r2SCAN+U+rVV10 gives CuUCl6 (C2/m) a formation energy of -1.61 eV/atom.
r²SCAN gives Nb$_4$Rh$_5$Bi$_5$ (No. 82) a formation energy of -0.33 eV/atom.
r2SCAN+rVV10 predicts that MgCr$_2$Te$_4$ (No. 227) has a formation energy of -0.60 eV/atom.
r²SCAN predicts that Co$_2$Pd$_2$Pt (No. 71) has a formation energy of -0.04 eV/atom.
r²SCAN predicts that CaPdSn (No. 62) has a formation energy of -0.84 eV/atom.
r2SCAN+rVV10 predicts that NaPb$_2$GaBr$_6$ (No. 146) has a formation energy of -1.05 eV/atom.
r2SCAN+rVV10 predicts that NaAsI$_3$ (No. 12) has a formation energy of -0.64 eV/atom.
r²SCAN predicts that Ti3Ru4Zn (R-3m) has a formation energy of -0.65 eV/atom.
r²SCAN predicts that Sr$_3$Ag$_4$Zn$_4$ (No. 71) has a formation energy of -0.23 eV/atom.
r²SCAN gives Ag2MgAsS4 (I-4) a formation energy of -0.41 eV/atom.
r²SCAN gives Pd$_2$Au$_3$In (No. 70) a formation energy of -0.27 eV/atom.
r²SCAN gives LiLa$_2$AsO$_6$ (No. 12) a formation energy of -2.85 eV/atom.
r2SCAN+rVV10 gives C17H15NO4 (P-1) a formation energy of -0.24 eV/atom.
r²SCAN predicts that Pd$_4$Pt$_3$Ag$_2$ (No. 12) has a formation energy of 0.01 eV/atom.
r²SCAN predicts that WO2(TeO3) (Cc) has a formation energy of -1.73 eV/atom.
r²SCAN gives Y6HfS8 (Fm-3m) a formation energy of -2.22 eV/atom.